Crystal & Space group & System & Method & Remark & Result \\
\hline
GeMn2Ta & P4/mmm, #123 & - & PBEsol & doubtful: the average over energy may be far from the value at the Fermi level itself, and can even change the other way & spin polarisation near the Fermi level -47.17 % \\
AlPdPt2Ti3Zn2 & Amm2, #38 & manganese on the titanium site (Mn_Ti) (site 1 of 2), 11.1% Mn-doped & HSE06 & - & spin polarisation near the Fermi level -5.98 %; total spin magnetic moment of the cell 1.425 Bohr magnetons; maximum local spin moment 4.344 Bohr magnetons \\
Ca6O8V & Fm-3m, #225 & yttrium on the calcium site (Y_Ca), 1 in every 12 substituted & r²SCAN & - & spin polarisation near the Fermi level 100 %; total spin magnetic moment of the cell 3 Bohr magnetons; maximum local spin moment 1.405 Bohr magnetons \\
trigonal GdH3 & - & - & WC & doubtful & spin polarisation near the Fermi level 0.74 % \\
Cu2O4Sc & C2/c, #15 & - & r²SCAN & - & spin polarisation near the Fermi level 89.42 %; maximum local spin moment 0.349 Bohr magnetons \\
C3CrTa2 & P-3m1, #164 & hafnium on the chromium site (Hf_Cr), 1 in every 8 substituted & PBEsol & - & spin polarisation near the Fermi level 20.14 %; maximum local spin moment 1.648 Bohr magnetons \\
quadruple perovskite AgCu3O12V4 & - & neutral vacancy on the oxygen sublattice (v_O), supercell of 40 atoms & r²SCAN & - & spin polarisation near the Fermi level 93.45 %; total spin magnetic moment of the cell 2 Bohr magnetons; maximum local spin moment 0.771 Bohr magnetons \\
NbCo4Al & F-43m & V substituting for Nb, 1 in 4 & PBEsol & doubtful & spin polarisation near the Fermi level -19.74 %; total spin magnetic moment of the cell 5.843 Bohr magnetons \\
ErPt2 & Fd-3m & Zr substituting for Er, 1 in 8 & r²SCAN & not the ground state & spin polarisation near the Fermi level -60.80 %; maximum local spin moment 2.771 Bohr magnetons \\
CuPSiZr & P4/nmm, #129 & iron on the copper site (Fe_Cu), 1 in every 8 substituted & WC & - & spin polarisation near the Fermi level -29.37 %; total spin magnetic moment of the cell 1.921 Bohr magnetons; maximum local spin moment 1.848 Bohr magnetons \\
CuK2N6O12Pb & Fmmm, #69 & - & PBEsol & - & spin polarisation near the Fermi level -41.37 %; maximum local spin moment 0.446 Bohr magnetons \\
Ni2Yb & Fd-3m, #227 & neutral vacancy on the ytterbium sublattice (V_Yb), supercell of 24 atoms & r²SCAN & 4f moments left out & spin polarisation near the Fermi level -22.46 %; total spin magnetic moment of the cell 2.847 Bohr magnetons; maximum local spin moment 0.271 Bohr magnetons \\